Computed values

PdCu4Zn5 (P4/mmm), (110) surface, 4.2 Å film by r²SCAN (remark: doubtful: the cells may differ in a second way, such as a distortion that only some of them made, so their differences needn't come from the stated change) => surface energy 1.28 J m⁻²
TiHf2NbC4 (#10), neutral vacancy on the Hf sublattice (site 2 of 2), simulation box of 32 atoms by HSE06 => mean density of states in a window of roughly ±0.4 eV centred on EF 0.183 states/eV per atom